DFT results

In8Te3Se3S2 [No. 156] | PBE+D3 (remark: doubtful: it includes the strain energy of another functional's geometry) | enthalpy of formation: -0.44 eV atom⁻¹
HfZrS4 [No. 10], 2D sheet, number of layers: 1 | PBEsol (remark: doubtful: it includes the strain energy of another functional's geometry) | enthalpy of formation: -1.59 eV atom⁻¹
In5GaAs6 [No. 8] | PBEsol+D3(BJ) (remark: doubtful: it includes the strain energy of another functional's geometry) | enthalpy of formation: -0.14 eV atom⁻¹
TiNbCN [No. 160] | PET-MAD-S 1.6 (machine-learned potential) | enthalpy of formation: -1.26 eV atom⁻¹
AlBN2 [R3m] | PBEsol | enthalpy of formation: -1.07 eV atom⁻¹
VMoAs2 [No. 164] | PET-OMat-S (machine-learned potential) | enthalpy of formation: -0.31 eV atom⁻¹
Ga4PN3 [No. 8] | PET-OMAD-S (machine-learned potential) | enthalpy of formation: -0.07 eV atom⁻¹
TiCrS4 [No. 10] | PET-OMat-S (machine-learned potential) (remark: doubtful: it includes the strain energy of another functional's geometry) | enthalpy of formation: -0.90 eV atom⁻¹